Calculated properties

With r2SCAN with semicore states, we obtain for an O atom (bonded to 2 Ga and 1 Zn at 1.82 to 1.95 Å) in a-InGaZnO$_4$ at a low density of 4.75 g/cm³ (defect-free, melt-quenched sample 2) (remark: such values missed their lab check; a learned potential made the glass) a C_Q(¹⁷O) of 5.32 MHz.
Calculations on vanadium (Im$\bar{3}$m, #229) (relaxed using the r2SCAN functional) with PBEsol + Boltzmann transport with a constant mean free path (remark: not checked against measurements) yield a transverse orbital magnetoresistance Δρ/ρ at Bλ = 100 T nm (averaged over three axes) of 0.15 %, a transverse orbital magnetoresistance Δρ/ρ at Bλ = 1000 T nm (averaged over three axes) of 8.2 %, an orbital Δρ/ρ (B ∥ I, three-axis average, Bℓ = 100 T nm) of 0.072 % and an orbital Δρ/ρ (B ∥ I, three-axis average, Bℓ = 1000 T nm) of 2.6 %.